First-principles data

Q: What does r²SCAN give for double perovskite Ca₂CoWO₆ (spins alternating (001) planes)?
A: The maximum spin magnetic moment on a single atom is 2.682 μB and the E − E(FM start) is 1.67 meV per Co atom.